Simulation summary

| Crystal | Space group | System | Functional | Remark | Result |
|---|---|---|---|---|---|
| titanium mononitride | Fm3̄m | ordered alloy formed by replacing 1 out of every 8 Ti atoms with Mn, neutral Ti7MnN8 cell of symmetry Fm-3m, in tension along [100], other stresses relaxed | r²SCAN | not checked against measurements; earlier instabilities weren't tested; the pure host has one before its peak | ideal tensile strength (first peak of the true stress) 30.6 GPa; engineering tensile strain at the peak stress 15 %; change in the ideal tensile strength from the pure host's -10.0 % |
| scandium mononitride | Fm3̄m | tensile axis ∥ [111], all other σij = 0 | r²SCAN | this method missed its lab check; in r2SCAN an instability sets in before the peak | ideal tensile strength (first peak of the true stress) 92.7 GPa; ratio of the ideal strength to the Young's modulus 0.220 |
| Cu | Fm-3m | ordered alloy with Pd on 1 of 16 Cu sites, neutral Cu15Pd cell of symmetry Im-3m, in tension along [110], other stresses relaxed | r²SCAN | not checked against measurements; earlier instabilities weren't tested | ideal tensile strength (first peak of the true stress) 5.32 GPa; engineering tensile strain at the peak stress 7.5 %; change in the ideal tensile strength from the pure host's -2.0 % |
| gallium antimonide | F4̄3m | [111] tensile test at a constant confining pressure of 4 GPa, other stresses relaxed, stress and strain measured from the hydrostatically compressed state | RPBE | not checked against measurements | ideal tensile strength (first peak of the true stress) 11.8 GPa; engineering tensile strain at the peak stress 22.5 % |
| cobalt monosilicide | P2₁3 | B20 structure, [111] uniaxial tensile loading, lateral stresses relaxed to zero | r²SCAN | this method missed its lab check | ideal tensile strength (first peak of the true stress) 33.4 GPa; ratio of the ideal strength to the Young's modulus 0.097 |
| indium(III) arsenide | F4̄3m | [111] tensile test at a constant confining pressure of 4 GPa, other stresses relaxed, stress and strain measured from the hydrostatically compressed state | RPBE | not checked against measurements | ideal tensile strength (first peak of the true stress) 12.1 GPa; engineering tensile strain at the peak stress 20 % |
| boron arsenide | F4̄3m | [100] tensile test at a constant confining pressure of 8 GPa, other stresses relaxed, stress and strain measured from the hydrostatically compressed state | HSE06 on r2SCAN geometries | not checked against measurements | ideal tensile strength (estimated at r2SCAN's peak strain) 65.5 GPa |
| ruthenium metal | P6₃/mmc | ordered alloy formed by replacing 1 out of every 16 Ru atoms with Zr, charge-neutral Ru₁₅Zr cell with P6̄m2 symmetry, under [0001] uniaxial tensile stress, remaining stresses zero | RPBE | not checked against measurements; earlier instabilities weren't tested; the pure host has one before its peak | ideal tensile strength (first peak of the true stress) 29.6 GPa; engineering tensile strain at the peak stress 12.5 %; change in the ideal tensile strength from the pure host's -25.8 % |